First-principles data

| compound | system | theory | remark | result |
|---|---|---|---|---|
| interstitial oxygen in amorphous indium gallium zinc oxide (In:Ga:Zn = 3:2:1) | mean over 4 sites with 2 In + 1 Ga around the defect's anion, Fermi level at the conduction band minimum, against ½O2 | HSE06 | a learned potential made the glass; not checked against measurements, and a related check on crystals missed | formation energy at charge -2 -0.74 eV |
| an N vacancy near the interface of SiO2 on the polar faces of Al0.25Ga0.75N | 5.8 Å into the Al0.25Ga0.75N from interface 2, the N face, (000-1), of Al0.25Ga0.75N against SiO2, at a site bonded to 2 Al + 2 Ga, Fermi level at the VBM of Al0.25Ga0.75N, against N2 molecules | HISS | one site in one model; includes a wider rearrangement of the stack; not converged with the cell's size; an unsure charge correction; not checked against measurements | formation energy of the defect with charge q = +3 -0.88 eV |
| cyclo[CH$_2$CH$_2$CH$_2$CH$_2$CH$_2$CH](ads) on Ir(100) | - | optB88-vdW//rev-vdW-DF2 | the same calculation in rev-vdW-DF2 missed its lab check | formation energy relative to CH$_4$(g) and H$_2$(g) 3.38 eV |
| single-atom P adsorbate on the mixed Al+Ru termination of RuAl(110) | - | r²SCAN+rVV10//rev-vdW-DF2 | the same calculation in rev-vdW-DF2 missed its lab check; the slab's lower magnetic state isn't used | formation energy relative to PH$_3$(g) and H$_2$(g) -2.21 eV |
| Al-terminated Ni$_2$Al$_3$(10$\bar{1}$1) slab with adsorbed cyclo[C(CH$_2$CH$_3$)CH$_2$CH$_2$CHCH] | - | rev-vdW-DF2 | this method missed its lab check | formation energy relative to CH$_4$(g) and H$_2$(g) 4.65 eV |
| SiH3SiH2 adsorbed on Ni/Si-terminated NiSi(111) precovered with 2.6 PF3 per nm² | 1.16 nm² cell | rev-vdW-DF2 | this method missed its lab check on clean surfaces | formation energy relative to SiH$_4$(g) and H$_2$(g) -0.78 eV; ΔΔE_ads vs. clean surface (positive = weaker binding) 0.21 eV |
| Hf_Mo near the interface of monolayer MoS$_2$ capped with amorphous HfO$_2$ | 3.0 Å into the monolayer MoS2 from interface 2, at a site bonded to 6 S, Fermi level at the VBM of monolayer MoS2, against hcp Hf and bcc Mo | HISS | one site in one model; a broken-symmetry spin state; a hybrid's energy for a metal is a doubtful reference; not checked against measurements | formation energy of the defect with charge q = 0 -0.49 eV |
| O-site vacancy in 5:1 In:Zn amorphous oxide (cation atomic ratio) | average of 3 sites, O surrounded by 1 In + 2 Zn, Fermi level set to the CBM, referenced to ½O$_2$ | HSE06 | a learned potential made the glass; not checked against measurements | formation energy at charge +2 2.33 eV |
| interstitial H near the Al$_2$O$_3$/In$_{0.5}$Ga$_{0.5}$As(110) interface | 0.3 Å into the amorphous Al2O3 from interface 2, the lower (110) face of In0.5Ga0.5As against Al2O3, bonded to 1 As at charge +1, bonded to 1 Al + 1 Ga at charge -1, Fermi level at the VBM of In0.5Ga0.5As, against H2 molecules | r2SCAN | one site in one model; not checked against measurements | formation energy of the defect with charge q = +1 -0.20 eV |
| Rh(CH2CHCH2)2 adsorbed on Rh(100) | - | rev-vdW-DF2 | this method missed its lab check | E$_f$ [reference phases: Rh(s), CH$_4$(g), H$_2$(g)] 3.99 eV |
| an In vacancy near the interface of pseudomorphic In0.5Ga0.5As on InP(001) | 2.2 Å into the In0.5Ga0.5As from interface 1, at a site bonded to 4 As, Fermi level at the VBM of In0.5Ga0.5As, against tetragonal In | HISS | one site in one model; a hybrid's energy for a metal is a doubtful reference; not checked against measurements | formation energy of the defect with charge q = -2 5.24 eV |
| a Si vacancy near the interface of HfO2/SiO2 on Si(110) | 0.6 Å into the Si from interface 4, the lower (110) face of Si against SiO2, at a site bonded to 1 O + 3 Si, Fermi level at the VBM of Si, against Si | r2SCAN | one site in one model; includes a wider rearrangement of the stack; not converged with the cell's size; not checked against measurements | formation energy of the defect with charge q = +2 3.13 eV; formation energy of the defect with charge q = +1 3.18 eV |
| CH$_3$CH$_2$CH$_2$CH adsorbed on the Co/Si-terminated CoSi$_2$(110) surface | - | RPBE//rev-vdW-DF2 | the same calculation in rev-vdW-DF2 missed its lab check | formation energy relative to CH$_4$(g) and H$_2$(g) 3.35 eV |
| vacant O site near the interface of the ZrO$_2$/SiO$_2$ stack on the (001) face of Si | 0.1 Å into the amorphous ZrO2 from interface 3, the second interface of SiO2 with ZrO2, at a site bonded to 1 Si + 2 Zr, Fermi level at the VBM of Si, against O2 molecules | HISS | one site in one model; not checked against measurements | formation energy of the defect with charge q = +1 6.39 eV; formation energy of the defect with charge q = 0 5.84 eV |
| Hf(CpH)(NH2)Cl2 adsorbed on Hf/N-terminated HfN(100) | - | r²SCAN+rVV10//rev-vdW-DF2 | the same calculation in rev-vdW-DF2 missed its lab check | E$_{form}$ (ref. Hf(s), CH$_4$(g), HCl(g), NH$_3$(g), H$_2$(g)) -2.41 eV |
| Ga-on-Si substitutional defect near the amorphous SiO$_2$/amorphous InGaZnO$_4$ heterointerface | 0.1 Å into the amorphous SiO2 from interface 1, at a site bonded to 4 O, Fermi level at the VBM of amorphous InGaZnO4, against α-Ga and Si | r2SCAN | one site in one model; not checked against measurements | formation energy of the defect with charge q = 0 4.84 eV; formation energy of the defect with charge q = -1 5.16 eV |
| O_N near the SiO$_2$/Si$_3$N$_4$ interface | 0.5 Å into the amorphous Si3N4 from interface 2, at a site bonded to 3 Si, Fermi level at the VBM of amorphous Si3N4, against O2 molecules and N2 molecules | HSE06 | one site in one model; not checked against measurements | formation energy of the defect with charge q = +1 -3.80 eV; formation energy of the defect with charge q = 0 -1.61 eV; formation energy of the defect with charge q = -1 1.04 eV |
| SiBrN(CH3)2 adsorbed on Si-terminated C49-TiSi2(021) (axes a < c < b) | - | rev-vdW-DF2 | this method missed its lab check | formation energy relative to CH$_4$(g), NH$_3$(g), SiH$_4$(g), HBr(g) and H$_2$(g) -0.53 eV |
| SiH2I adsorbed on Si-terminated IrSi(011) (axes b < a < c) precovered with 4.4 PF3 per nm² | in-plane cell area 1.57 nm² | rev-vdW-DF2 | this method missed its lab check on clean surfaces; an adsorbed state may be short-lived | E$_f$ [SiH$_4$(g)/HI(g)/H$_2$(g) reference] -0.90 eV; ΔΔE_ads vs. clean surface (positive = weaker binding) 1.68 eV |
| interstitial fluorine in amorphous gallium zinc oxide (Ga:Zn = 1:2) | at a site where it rests at charge -1 as a fluoride ion, with F bonded to Zn at 2.05 Å, Zn at 2.05 Å, Zn at 2.09 Å, Zn at 2.44 Å, Fermi level at the conduction band minimum, against ½F2 | HSE06 (relaxed in HSE06) | a learned potential made the glass; not checked against measurements; one site in one model | formation energy at charge -1 -3.52 eV |
| Co(CO)_ad on the CoAl(110) facet terminated by both Al and Co and already bearing Al(CH$_3$) at a surface density of 6.6 nm⁻² | in-plane cell area 0.91 nm² | r²SCAN+rVV10//rev-vdW-DF2 | the same calculation in rev-vdW-DF2 missed its lab check on clean surfaces; the slab's lower magnetic state isn't used | formation energy relative to Co(s), CH$_4$(g), H$_2$O(g) and H$_2$(g) 1.19 eV |
| interstitial oxygen near the interface of a HfO$_2$/SiO$_2$ stack on Si$_{0.75}$Ge$_{0.25}$(001) strained to the Si lattice | 0.0 Å into the Si0.75Ge0.25 from interface 1, the upper (001) face of Si0.75Ge0.25 against SiO2, bonded to 2 Si at charge 0, bonded to 2 Si at charge -2, Fermi level at the VBM of Si0.75Ge0.25, against O2 molecules | HSE06 | one site in one model; the defect moves or rebonds away from this site; not converged with the cell's size; not checked against measurements | formation energy of the defect with charge q = 0 -3.87 eV |
| silicon vacancy (V_Si) in the vicinity of the Si(001)-Al$_2$O$_3$ interface | 0.2 Å into the Si from interface 1, the upper (001) face of Si against Al2O3, at a site bonded to 2 O + 2 Si, Fermi level at the VBM of Si, against Si | HISS | one site in one model; includes a wider rearrangement of the stack; not converged with the cell's size; not checked against measurements | formation energy of the defect with charge q = -1 3.19 eV |
| O vacancy near the interface of SiO$_2$ on relaxed Si$_{0.25}$Ge$_{0.75}$(001) | 0.4 Å into the Si0.25Ge0.75 from interface 2, at a site bonded to 2 Si, Fermi level at the VBM of Si0.25Ge0.75, against O2 molecules | HSE06 | one site in one model; not checked against measurements | formation energy of the defect with charge q = 0 4.47 eV |
| Ru(CO) adsorbed on the Ru(10$\bar{1}$5) surface precovered with 11.8 × 10^14 O atoms/cm² | in-plane cell area 1.35 nm² | r²SCAN+rVV10//rev-vdW-DF2 | the same calculation in rev-vdW-DF2 missed its lab check on clean surfaces; the layer rearranges into a higher form than its reference, and a lower one may exist; the search may have missed a lower arrangement of the layer | formation energy relative to Ru(s), CH$_4$(g), H$_2$O(g) and H$_2$(g) 1.65 eV; ΔΔE_ads vs. clean surface (positive = weaker binding) 0.46 eV |
| interstitial O near the interface of SiO$_2$ on Si$_{0.75}$Ge$_{0.25}$(001) strained to Si | 1.9 Å into the amorphous SiO2 from interface 1, bonded to 1 Ge + 2 Si at charge +1, bonded to 2 Si at charge -2, Fermi level at the VBM of Si0.75Ge0.25, against O2 molecules | HISS | one site in one model; its depth differs with its charge; not checked against measurements | formation energy of the defect with charge q = +1 -3.16 eV |
| one F atom replacing one O atom in a-InGaZnO$_4$ cooled at a rate of 3 K ps⁻¹ | O site, bond lengths before defect formation: 1.82 Å to Ga, 1.91 Å to Zn, 2.07 Å to In, ε$_F$ at CBM, vs. ½F$_2$ and ½O$_2$ | HSE06 (relaxed in HSE06) | a learned potential made the glass; not checked against measurements; one site in one model | formation energy at charge +1 -0.18 eV |
| interstitial oxygen in amorphous indium gallium oxide (In:Ga = 2:1) | relative to (1/2)O$_2$ with E$_F$ at the CB minimum, site whose relaxed q = 0 state is a peroxy group, bonds in Å: first O to Ga 1.92 and In 2.18, second O to In 2.15 and 2.26 | HSE06 (relaxed in HSE06) | a learned potential made the glass; not checked against measurements, and a related check on crystals missed; one site in one model | formation energy at charge 0 0.88 eV; formation energy at charge -1 0.53 eV; formation energy at charge -2 -0.76 eV |
| Mo(cyclo[CCHCHCHCH])/Mo$_5$Si$_3$(110) (Si-terminated) | - | RPBE//rev-vdW-DF2 | the same calculation in rev-vdW-DF2 missed its lab check | E$_f$ [reference phases: Mo(s), CH$_4$(g), H$_2$(g)] 6.79 eV |
| O interstitial near the SiO$_2$–Si(110) interface | 0.3 Å into the amorphous SiO2 from interface 1, bonded to 2 Si at charge 0, Fermi level at the VBM of Si, against O2 molecules | r2SCAN | one site in one model; the defect moves or rebonds away from this site; not checked against measurements | formation energy of the defect with charge q = 0 -3.54 eV |
| vacant O site near the boundary between non-crystalline HfO$_2$ and non-crystalline In$_2$O$_3$ | layer: amorphous HfO$_2$, distance from interface 1: 4.1 Å, bonded atoms: 4 Hf, Fermi level: VBM of a-In$_2$O$_3$, reference: O$_2$ molecules | HSE06 | one site in one model; the defect moves or rebonds away from this site; a lower structure may be missing; not checked against measurements | formation energy of the defect with charge q = +2 -2.25 eV |
| SiH$_3$SiH$_2$SiH$_2$(ads) on Mo$_3$Si(110) (Si-term., 3.7 PF$_3$/nm² preadsorbed) | in-plane cell area 1.35 nm² | RPBE//rev-vdW-DF2 | the same calculation in rev-vdW-DF2 missed its lab check on clean surfaces | formation energy relative to SiH$_4$(g) and H$_2$(g) 0.48 eV |